Computed values

clean (10-10)-oriented GaN surface, Si atom (in C6H16NSi; bonded to 2 H and N, and to N of the surface) of reacted SiH3(NiPr2) (split into C6H16NSi (on Ga and N) and H (on Ga)), adsorbed at a surface density of 1.01 × 10¹⁴ per cm² | r2SCAN ΔSCF on r2SCAN+rVV10 geometries (remark: not checked against measurements; other products may be lower) | Si 2p3/2 binding energy shift relative to Si bonded to 3 H and N in gas-phase SiH3(NiPr2) -0.12 eV | initial-state part of the Si 2p3/2 binding-energy shift relative to Si bonded to 3 H and N in gas-phase SiH3(NiPr2) 1.48 eV | screening (final-state) component of the Si 2p3/2 XPS shift relative to Si bonded to 3 H and N in free SiH3(NiPr2) molecules -1.60 eV
AlN(10-10), with one F on each top Al and one H on each top N, Si atom (in ClH2Si; bonded to 2 H and Cl, and to F of the surface) of reacted SiH2Cl2 (split into ClFH2Si (with F from the slab, with no bond to the surface) and Cl (on Al)), coverage 1.08 per nm² | r2SCAN ΔSCF on r2SCAN+rVV10 geometries (remark: not checked against measurements; other products may be lower) | binding-energy shift ΔEB of the Si 2p3/2 level from that of Si bound to 2 H and 2 Cl in gaseous SiH2Cl2 0.18 eV | initial-state Si 2p3/2 binding-energy shift vs. Si bound to 2 H and 2 Cl in SiH2Cl2(g) 0.73 eV | Si 2p3/2 final-state shift with respect to Si bonded to 2 H and 2 Cl in the free SiH2Cl2 molecule -0.55 eV
hydroxylated α-Al2O3(0001) surface with 15.3 bridging OH groups per nm², Si atom (in Cl2Si; bonded to 2 Cl, and to 3 O of the surface) of the adsorbed product of the step O-H* + O-SiCl3* → (O)2SiCl2* + HCl (earlier: SiCl4 binds at O-H and loses Cl as HCl), adsorbed at a surface density of 0.73 × 10¹⁴ per cm² | PBEsol ΔSCF on r2SCAN+rVV10 geometries (remark: not checked against measurements; the product may have lower forms) | silicon 2p3/2 core-electron binding energy shift (ΔCEBE) from Si bonded to 4 Cl in gaseous SiCl4 -3.25 eV
clean anatase TiO2(101), Si atom (in H2ISi; bonded to 2 H and I, and to O of the surface) of reacted SiH2I2 (split into H2ISi (on O and Ti) and I (on Ti)), adsorbed at a surface density of 0.86 × 10¹⁴ per cm² | HSE06 ΔSCF on r2SCAN+rVV10 geometries (remark: not checked against measurements; other products may be lower) | binding-energy shift ΔEB of the Si 2p3/2 level from that of Si bound to 2 H and 2 I in gaseous SiH2I2 -0.93 eV
bare Mo(110), Si atom (in SiH; bonded to H, and to 4 Mo of the surface) of reacted SiH3 (split into SiH (on Mo) and 2 × H (on Mo)), coverage 0.89 per nm² | RPBE ΔSCF on r2SCAN+rVV10 geometries (remark: not checked against measurements; other products may be lower) | EB(Si 2p3/2) + Φ(adsorbate-free surface) − EB(Si 2p3/2 of Si bonded to 4 H in gas-phase SiH4) -4.00 eV
clean W(110) surface, Si atom (bonded to 4 W of the surface) of reacted SiH2 (split into Si (on W) and 2 × H (on W)), adsorbed at a surface density of 0.88 × 10¹⁴ per cm² | RPBE ΔSCF on r2SCAN+rVV10 geometries (remark: not checked against measurements; other products may be lower) | EB(Si 2p3/2) + Φ(adsorbate-free surface) − EB(Si 2p3/2 of Si bonded to 2 H in gas-phase SiH2) -5.37 eV
amorphous Ta2O5 with a surface OH density of 4.7 nm⁻², Si atom (in ClH2Si; bonded to 2 H and Cl, and to O of the surface) of reacted SiH2Cl2 (split into ClH2Si (on O) and Cl (on Ta)), adsorbed at a surface density of 0.79 × 10¹⁴ per cm² | PBEsol ΔSCF on r2SCAN+rVV10 geometries (remark: not checked against measurements; one small patch, and a learned potential made the glass; the surface is metastable, as it has a lower form; other products may be lower) | binding-energy shift ΔEB of the Si 2p3/2 level from that of Si bound to 2 H and 2 Cl in gaseous SiH2Cl2 -2.16 eV
Si(100)-(2×1), with one OH and one H on each dimer, and every OH on the same side of the row, Si atom (in C4H12NSi; bonded to 2 H and N, and to O of the surface) of the adsorbed product of the step O-H* + SiH2(NEt2)2 → O-SiH2(NEt2)* + HNEt2, coverage 0.85 per nm² | r2SCAN ΔSCF on r2SCAN+rVV10 geometries (remark: not checked against measurements; the surface is metastable, as it has a lower form; the product may have lower forms) | Si 2p3/2 XPS binding-energy shift referenced to Si bonded to 2 H and 2 N in gaseous H2Si[N(C2H5)2]2 -0.01 eV | initial-state part of the Si 2p3/2 shift (relative to Si bonded to 2 H and 2 N in gaseous SiH2(NEt2)2) 1.20 eV | final-state (screening) part of the Si 2p3/2 shift (relative to Si bonded to 2 H and 2 N in gaseous SiH2(NEt2)2) -1.21 eV
fluorinated w-ZnO(10-10), 11.9 F nm⁻², Si atom (in H2ISi; bonded to 2 H and I, and to F of the surface) of reacted SiH2I2 (split into FH2ISi (with F from the slab, with no bond to the surface) and I (on Zn)), adsorbed at a surface density of 0.75 × 10¹⁴ per cm² | HSE06 ΔSCF on r2SCAN+rVV10 geometries (remark: not checked against measurements; the surface is metastable, as it has a lower form; other products may be lower) | binding-energy shift ΔEB of the Si 2p3/2 level from that of Si bound to 2 H and 2 I in gaseous SiH2I2 0.44 eV
pristine monoclinic HfO2(001), Si atom (bonded to 3 H and Si, and to O and Hf of the surface) of intact adsorbed Si2H6, adsorbed at a surface density of 0.95 × 10¹⁴ per cm² | HSE06 ΔSCF on r2SCAN+rVV10 geometries (remark: not checked against measurements; the surface is metastable, as it has a lower form; at best metastable, as a reacted form is lower; a bond of the surface opens) | BE(Si 2p3/2) − BE(Si 2p3/2, Si bonded to 3 H and Si in Si2H6 gas) 0.44 eV
(100)-oriented Si0.5Ge0.5 with a bare surface (tilted dimers, p(2×2) superstructure), Si atom (in F3Si; bonded to 3 F, and to Ge of the surface) of reacted SiF4 (split into F3Si (on Ge) and F (on Si)), adsorbed at a surface density of 0.82 × 10¹⁴ per cm² | HSE06 ΔSCF on r2SCAN+rVV10 geometries (remark: not checked against measurements; one random arrangement of the alloy; other products may be lower) | silicon 2p3/2 core-electron binding energy shift (ΔCEBE) from Si bonded to 4 F in gaseous SiF4 -4.08 eV